DFT results

[r2SCAN meta-GGA] ruthenium antimonide (RuSb) (space group Pnma) (remark: not checked against measurements): open-sheet share of the Fermi surface area = 92 %, closed electron pockets, proportion of FS area = 7 %
[HSE06 hybrid DFT] baddeleyite-type hafnium(IV) oxide, pair made of H in an interstitial position and N in an interstitial position (H_i–N_i), net spin 0 μB at charge +2 and 1 μB at charge +1, in a metastable form at charge +1 (remark: one charge is never the lowest (negative U); the host also self-traps holes; such values missed their lab check): emission linewidth at 0 K for hole capture by the +1 charge state = 0.54 eV
[r2SCAN meta-GGA] hydrogen interstitial (H_i) in amorphous Sn-Zn oxide with Sn:Zn = 1:2, charge -1, as a hydroxyl whose O is bonded to Zn at 1.97 Å, Sn at 2.10 Å, with the next O 1.78 Å from H (remark: a learned potential made the glass; this method's wavenumbers just missed their lab check): harmonic O–H bond-stretching wavenumber = 3129 1/cm, oxygen–hydrogen bond length = 0.997 Å, Bader charge of H = 0.61 e
[CCSD(T)//ωB97X-D3(BJ)] CF3CH2CHF2(g) dissociating to CHF2CH2(g) and CF3(g), parent molecule: 1,1,1,3,3-pentafluoropropane (remark: not checked against measurements): BDE(0 K) = 4.28 eV
[r2SCAN meta-GGA] amorphous InGaZnO4, Zn atom (bonded to 3 O; to 4 O without the defect; 2.55 Å from the defect) at an O vacancy holding two H (charge +2; as one H on metal and a hydroxyl; the missing O was bonded to 2 Ga and 1 Zn; nearest metals Ga at 1.8 Å, Ga at 1.9 Å, Zn at 2.5 Å, Zn at 3.9 Å and Ga at 3.9 Å) (remark: such values missed their lab check; a learned potential made the glass): nuclear quadrupole coupling constant C_Q of ⁶⁷Zn = -51.2 MHz, electric field gradient asymmetry parameter = 0.80
[CCSD(T)//ωB97X-D3(BJ)] the gas-phase dissociative electron attachment e⁻ + ScMe3 → ScMe2⁻ + CH3 (remark: not checked against measurements; spin-contaminated): thermodynamic energy threshold E_thr at 0 K = 2.08 eV
[r2SCAN meta-GGA] amorphous 10:1:1 indium-gallium-zinc oxide, O atom (neighbours Ga at 1.85 Å (which has 4 O), In at 2.04 Å (5 O), In at 2.22 Å (5 O); 2.87 Å from the defect) at an O vacancy (charge +2; the missing O was bonded to 3 In; nearest metals In at 2.3 Å, In at 2.5 Å, In at 3.0 Å, In at 3.2 Å and In at 3.5 Å) (remark: not checked against measurements; a learned potential made the glass; without the cell's charged background, about 0.2 eV higher per unit of positive charge; with the core hole its sign may differ): initial-state O 1s binding energy relative to the average for oxygen in the defect-free film = 0.47 eV, initial-state O 1s core-level binding energy shift relative to the same atom in the defect-free structure = 0.43 eV
[r2SCAN+rVV10 with PBEsol's Born charges and ε∞] perovskite SrTiO3 with 1 Y for Sr and 1 Al for Ti in 8 formula units, one quasi-random cell, stress-free, space group P1, pseudocubic axes a ≤ b ≤ c, single domain at 0 K and fixed strain (remark: this method missed its lab check; the cell is polar, so this may be a frozen ferroelectric's response; omits the quantum motion that keeps real SrTiO3 non-polar): effective k value along a over ±1 MV/cm = 136, induced polarization along the a axis at 1 MV/cm for the stiffer field polarity = 10.03 μC cm⁻², energy-storage density W at E = 1 MV/cm (E ∥ a, stiffer sense) = 4.14 J/cm³, induced dipole moment per unit volume along a at 1 MV/cm (softer bias polarity) = 13.79 μC cm⁻², energy storage density (ESD) at 1 MV/cm in the softer of the ±a directions = 5.36 J/cm³
[r2SCAN-D4//PBE0-D3(BJ)] gas-phase reaction Si(CF3)4 → Si(CF3)3 + CF3: bond dissociation energy at 298 K (as an enthalpy) = 314.5 kJ/mol
[r2SCAN+rVV10] Rh_3/β-Si3N4(10-10), NH2 density 4.5 nm⁻², NH density 4.5 nm⁻², lowest heaped or upright form (remark: the program warned about an electronic state): minimum Rh–Rh distance within the cluster = 2.38 Å, shortest bond length to surface N = 2.15 Å, net atomic charge summed over the cluster, Bader method = -0.22 e, total Hirshfeld spin moment of the cluster = 2.9 Bohr magnetons, cluster–support adhesion energy, E_adh (gas-phase cluster fixed in the adsorbed geometry as reference, positive for binding) = 3.10 eV
[ωB97M-V/SMD//B3LYP-D4] cleavage of the Zn–O bond of the Zn(OH)(H2O)2–OIn(OH)2(H2O) cluster by HCl in aqueous solution (model of In, Ga, Zn or Sn oxide, e.g. IGZO or ITO), 3 further explicit waters, etchant at 1 mol/L, its parts already together, a path on which the metal first binds the new group (remark: this method missed its lab check; the change with temperature is unreliable; the metal has fewer neighbors than in many solids, so may react far more easily than its film; the metal may hold too few waters; ωB97M-V's barriers on metals are below measured ones; forms with a further bridge, which can be much lower, were left out): activation free energy at 80 °C (largest rise from the reactants or any earlier minimum) = 28.1 kJ/mol, log10 of the Eyring rate constant per bond (s⁻¹) at 80 °C and 1 M preassociated etchant = 8.7
[r2SCAN on HSE06 geometries] quartz (silicon(IV) oxide) (space group P3221), Al replacing Si (AlSi), charge 0, spin 1/2, about C1 symmetry, nucleus: Si with 4 O at 1.60 to 1.62 Å, 3.99 Å from the atom with the most spin (remark: HSE06, which gave the structure, may spread the hole too far): site spin magnetisation (Voronoi-cell integration) = -0.002 electrons